- an SnS-type monolayer of PbSnS2 (Sn and S above, Pb and S below), in a form with no polar shift, on its own relaxed lattice: DFT (PBEsol) (remark: not checked against measurements) energy referenced to the polar state 2.33 meV per 4-atom cell
- O interstitial near the amorphous Hf<sub>0.5</sub>Zr<sub>0.5</sub>O<sub>2</sub>/amorphous SiO<sub>2</sub> interface, a-Hf<sub>0.5</sub>Zr<sub>0.5</sub>O<sub>2</sub>, 4.0 Å from interface 1, neighbours 3 Hf + 1 O at q = +2, 1 Hf + 1 Si at q = -2: HISS (remark: one site in one model; the glass itself may hold the carrier; includes a wider rearrangement of the stack; the defect moves or rebonds away from this site; not converged with the cell's size; the same calculation in HSE06 missed its lab check) Fermi level above the amorphous Hf<sub>0.5</sub>Zr<sub>0.5</sub>O<sub>2</sub> VBM at which charge states +2 and 0 have equal formation energy 0.78 eV
- amorphous phase of In-Ga-Zn-O with 1:1:2 cation stoichiometry, O atom (of a hydroxyl; neighbours Zn at 2.08 Å (which has 4 O), Zn at 2.11 Å (4 O), In at 2.13 Å (5 O); H at 0.988 Å; 0.99 Å from the defect) at interstitial H (charge +1; as a hydroxyl; nearest metals Zn at 2.4 Å, Zn at 2.6 Å, Ga at 2.6 Å, In at 2.8 Å and Ga at 2.8 Å), 1 eV broadening applied, energy calibrant: measured ZnO peak: LAK with a full core hole on r²SCAN geometries (remark: such values missed their lab check; a learned potential made the glass) O K-edge onset energy (σ = 0.25 Mb) 533.37 eV, center of gravity of the O K-edge absorption from 528 to 548 eV 539.50 eV, X-ray energy at which the O K-edge absorption has its only peak 539.0 eV
- clean Al(111) surface, surface Al atom (bonded to 6 Al, and to Cl of the adsorbate; 0.3 Å above the adsorbate-free surface's top heavy atom) beside the adsorbed product of the step SiCl4 → SiCl3* + Cl*, coverage = 0.91/nm2: r²SCAN+rVV10 (remark: the product may have lower forms) lower end of the Al–Al bond-length range 2.84 Å, longest Al-Al bond distance 2.86 Å, Al–Cl(ads) bond length 2.18 Å
- Ta_Ga-substituted α-Ga<sub>2</sub>O<sub>3</sub> (R-3c) at an Ta fraction of 1.56% on the Ga site, 6.5×10²⁰ cm⁻³, dopants neutral and periodically arranged, cell fixed at undoped r2SCAN, Wyckoff site symmetry 1, no SOC: DFT (r2SCAN) (remark: not checked against measurements; another form is close in energy, and other methods may prefer it) mean energy of the second-lowest minority-spin Ta d level in the conduction band above the valence band edge 5.84 eV, energy of the bottom of the second-lowest minority-spin tantalum d level in the conduction band above the valence-band maximum 5.74 eV, E<sub>top</sub> − E<sub>VBM</sub> of the second-lowest minority-spin Ta d-derived level in the conduction band 5.90 eV, filling of the second-lowest minority-channel Ta d resonance in the conduction band 0.0 %, Ta weight of the second-lowest minority-spin Ta d state in the conduction band 48 %
- amorphous phase of In-Ga-Zn-O with 1:4:1 cation stoichiometry, O atom (of those within 4 Å) whose 1s level changes most at an O vacancy holding two H (charge 0): DFT (r2SCAN) (remark: such values missed their lab check; a learned potential made the glass; some sites include a lasting rearrangement of the glass) 8-site mean of the magnitude of C_Q = eQV_zz/h for O-17 3.43 MHz, min abs(C_Q) of ¹⁷O over 8 sites 1.15 MHz, ¹⁷O C_Q magnitude (max of 8 sites) 6.31 MHz, ¹⁷O C_Q magnitude std. dev. (1σ, 8 sites) 1.60 MHz
- gas-phase dissociation CrO2H(NMe2)⁻ → CrO2H⁻ + NMe2: ωB97M-V//ωB97X-D3(BJ) (remark: not checked against measurements; unsure, as CCSD(T) disagrees; the double hybrid and the other functionals disagree) E<sub>diss</sub> at 0 K 2.11 eV
- elementary step SiI<sub>3</sub>OC(CH<sub>3</sub>)(CHC(CH<sub>3</sub>)(O))(ads) → SiI<sub>2</sub>OC(CH<sub>3</sub>)(CHC(CH<sub>3</sub>)(O))(ads) + I(ads) on NiSi(010) with Ni/Si termination, indexed with axes b < a < c: harmonic transition-state theory on optB88-vdW//rev-vdW-DF2 (remark: the same calculation in rev-vdW-DF2 missed its lab check on barriers; the barrier may be too low, as DFT didn't follow the whole path; it probably has a faster way to split) log₁₀(k_−1/s⁻¹), reverse step, per site with θ = 1 for each reacting adsorbate, T = 300 °C -3.1, log₁₀ of the surface reaction probability per collision from the gas phase at 300 °C 0.0
- clean Co(0001) surface, band of the twist of CH2 bonded to C and S (mixed with the rock of CH3 bonded to C; the higher in wavenumber of 2 such; one mode per cell) at the reacting site after the step EtSH → SEt* + H* (EtSH dissociates at a bond to H), 0.8 nm² surface cell: r²SCAN+rVV10 (remark: not checked against measurements; the product may have lower forms) I<sub>IR</sub> per cell (E ⊥ surface) 0.0 km/mol
- tetragonal Hf<sub>0.5</sub>Zr<sub>0.5</sub>O<sub>2</sub>:Ca,Ta (P42/nmc, 3.12% Ca and 6.25% Ta relative to all cations), no applied stress, one SQS realization with cell contents Zr<sub>15</sub>Hf<sub>14</sub>Ta<sub>2</sub>CaO<sub>64</sub>: DFT (r2SCAN) (remark: not checked against measurements; the tetragonal cell is distorted, and is tetragonal only on average) shortest pseudocubic lattice parameter 5.098 Å, intermediate axis length of the pseudocubic unit cell 5.101 Å, maximum pseudocubic lattice parameter 5.185 Å
- regular In–O bond, near-interface, Al<sub>2</sub>O<sub>3</sub> on In<sub>0.5</sub>Ga<sub>0.5</sub>As(001) with cation termination, 0.5 Å into the amorphous Al2O3 from interface 1, the upper cation-terminated (001) face of In0.5Ga0.5As against Al2O3, total charge 0, reaction: among the atoms of In-O + H2, a step that breaks As-In, As-In, Ga-O, In-O and H-H and forms In-O, In-O, Ga-H and O-H: hybrid DFT (HSE06) (remark: one path at one site in one model; a more direct path may be much lower; not checked against measurements) ΔE‡ (forward) 0.57 eV
- elementary step MoBr<sub>4</sub>* → MoBr<sub>3</sub>* + Br* on C<sub>2</sub>H<sub>5</sub>-covered Mo(110) with 3.6 preadsorbed C<sub>2</sub>H<sub>5</sub> per nm², supercell area of 1.12 nm²: harmonic transition-state theory on rev-vdW-DF2 (remark: this method missed its lab check on clean surfaces' barriers; the saddle has no imaginary mode on a rigid slab; an earlier saddle may be higher; may be too fast, as any rise to the separated fragments isn't counted; further bonds break past the saddle) decadic logarithm of the reactive sticking coefficient at 300 °C in the absence of blocking by the layer 0.0
- 4H-SiC, F<sub>C</sub>-Sc<sub>Si</sub> associate, 4H polytype, charge -1, spin 1/2, on the hexagonal site of Si and the quasi-cubic site of C, about Cs symmetry, nucleus: C with 4 Si at 1.88 to 1.94 Å, 3.46 Å from the atom with the most spin, mean of 2 alike: hybrid DFT (HSE06) smallest-magnitude principal value of the ¹³C hyperfine tensor 38.0 MHz, ¹³C hyperfine principal value A<sub>2</sub> (intermediate in magnitude) 38.4 MHz, principal ¹³C hyperfine coupling constant of largest magnitude 48.7 MHz, part of the ¹³C hyperfine constant a<sub>iso</sub> due to core-electron spin polarization -2.52 MHz
- m-ZrO<sub>2</sub>, Se<sub>O</sub>, O site with 4 Zr ligands, mean bond length 2.21 Å, net spin moment 0 μB when the charge is +6 and 1 μB when it is +5, metastable geometry at charge +6: DFT (r2SCAN) (remark: it has rearranged away from the named sites; one charge is never the lowest (negative U); an unsure charge correction; the carrier changes its orbital on the way; one vibration describes it poorly; the host also self-traps holes; such barriers missed their lab check, and real ones can be far lower) classical barrier for hole capture at charge state +5 (configuration-coordinate diagram) 0.67 eV
- thermal ALD of TaN on N-terminated ε-TaN(10-11) from TaI5, then NH3, then H2, doses: 10 Pa for 2 s then 100 Pa for 10 s then 100 Pa for 10 s, with 5 s purges: a mean-field microkinetic model on rev-vdW-DF2 (worse than guessing on published processes) (remark: this model missed its lab check; the model lacks some of a nitride's states, so a lack of growth may be false; no growth of TaN; that may be false, as this functional puts deposition too far uphill) net number of N atoms deposited per unit area per cycle at 100 °C 0.00 atoms/nm², net number of Ta atoms deposited per unit area per cycle at 100 °C 0.00 atoms/nm², net number of N atoms deposited per unit area per cycle at 200 °C 0.00 atoms/nm², net number of Ta atoms deposited per unit area per cycle at 200 °C 0.00 atoms/nm²
- A-type La<sub>2</sub>O<sub>3</sub>, Sr<sub>La</sub>-H<sub>i</sub> associate, charge -1, spin 1/2, about Cs symmetry, nucleus: O with 4 La at 2.34 to 2.45 Å and 1 H at 2.50 Å, 2.5 Å from the atom with the most spin, mean of 3 alike: PBEsol on HSE06 geometries (remark: this charge is never the stable one) ¹⁷O isotropic hyperfine coupling constant -7.00 MHz, electron–nuclear dipolar coupling constant T for ¹⁷O (A∥ = A<sub>iso</sub> + 2T) -9.05 MHz, e²qQ/h for ¹⁷O -0.48 MHz, net spin within the atom's Voronoi cell 0.055 electrons
- otherwise H-covered Si(001)-2×1 with rebonded SB steps, reaction SbH3(g) → SbH2* + H* (dissociative adsorption) at the two atoms of the upper terrace's last dimer (bare Si and bare Si), 4.73 nm² cell: RPBE//r²SCAN+rVV10 (remark: r2SCAN+rVV10 missed its lab check on barriers; a barrierless path may exist; a lower path may exist) transition-state energy relative to the adsorbed state 0.13 eV, saddle-point energy relative to the separated reactants 0.17 eV, E<sub>a</sub>,rev 2.27 eV, maximum uphill energy along the reaction pathway, from any state to any later one 0.17 eV
- the intermediate in the aqueous cleavage of the Hf-O bond of Hf(OH)F2-OHf(OH)3 (a cluster model of HfO2) by F⁻, 3 further explicit waters, etchant at 1 mol/L, a path on which the metal first binds the new group; at this point: with the bond whole and a new group other than water on the metal: B3LYP-D4/C-PCM Hf-O bond distance (bond to the leaving group) 2.187 Å
- amorphous Ga-Zn mixed oxide with a molar Ga-to-Zn ratio of 1:5, O atom (bonded to 4 Zn; 3.83 Å from the defect) at an O vacancy holding two H (charge +2; as one H on metal and a hydroxyl; the missing O was bonded to 1 Ga and 3 Zn; nearest metals Ga at 1.8 Å, Zn at 1.9 Å, Zn at 2.5 Å, Ga at 3.2 Å and Zn at 3.2 Å): DFT (r2SCAN) (remark: not checked against measurements; a learned potential made the glass; without the cell's charged background, about 0.2 eV higher per unit of positive charge; with the core hole its sign may differ) initial-state oxygen 1s core-electron binding energy minus its mean value in the film without defects 0.32 eV, O 1s binding energy shift in the initial-state approximation, relative to the same atom without the defect 0.07 eV
- Hf<sub>0.5</sub>Zr<sub>0.5</sub>O<sub>2</sub> (polar orthorhombic Pca2₁) doped with Er on 6.25% of the cation sublattice and charge-balanced by vacancies on 1.56% of O sites, film orientation (111), 0% biaxial strain, Hf<sub>15</sub>Zr<sub>15</sub>Er<sub>2</sub>O<sub>63</sub> simulation cell, one quasi-random structure: r²SCAN+rVV10 mean polar shift of the anions from ideal fluorite positions 0.271 Å
- GaAs(110) (clean surface), surface As atom (bonded to 2 Ga, and to O of the adsorbate; 0.2 Å above the adsorbate-free surface's top heavy atom) beside adsorbed atomic O, coverage = 0.74/nm2: HSE06 ΔSCF on r²SCAN+rVV10 geometries (remark: its lab check passed, but had no case like this; a bond of the surface opens) As 3d5/2 binding energy shift relative to the substrate peak 0.52 eV
- removal of the dimethylacetamidinate ligand from TiCl<sub>3</sub>(Me-amd) in the gas phase, leaving TiCl<sub>3</sub>, Me-amd: N,N'-dimethylacetamidinato: B2GP-PLYP-D3(BJ)//ωB97X-D3(BJ) (remark: not checked against measurements) ΔE<sub>diss</sub>(0 K) 3.93 eV
- amorphous SiO2 with 4.1 OH per nm², etch step (*O)3SiF + CF4(g) → (*O)2SiF2 + *OCF3 (CF4 breaking the Si-O back bond), at the Si that starts bonded to F at 1.58, O at 1.60, O at 1.61 and O at 1.63 Å, whose 1.63 Å bond breaks, 1.45 nm² cell: HSE06-D3(BJ)//r²SCAN+rVV10 (remark: r2SCAN+rVV10 missed its lab check on barriers; one patch of a glass that a learned potential made; one site of one small amorphous model; the reference surface relaxed to a lower form; the surface is metastable, as it has a lower form) intrinsic activation barrier (referenced to the adsorbed reactants) 3.29 eV, relative TS energy (separated reactants = 0) 3.04 eV, E<sub>a</sub>,rev 4.39 eV, largest energy rise from any state to a later one on the reaction profile (overall barrier) 3.29 eV
- hydroxylated wurtzite ZnO(0001) (5.6 bridging OH/nm²), O atom (in C2H7O3Sn; bonded to H and Sn) of the adsorbed product of the step O-Sn(OMe)3* + H2O → O-Sn(OH)(OMe)2* + MeOH (earlier: Sn(OMe)4 monomer binds at O-H and loses OMe as MeOH), coverage = 0.92/nm2: HSE06 ΔSCF on r²SCAN+rVV10 geometries (remark: not checked against measurements; the slab has an unscreened polarization field; the product may have lower forms) ΔE<sub>B</sub>(O 1s) relative to O bound to 2 H in H<sub>2</sub>O(g) -4.92 eV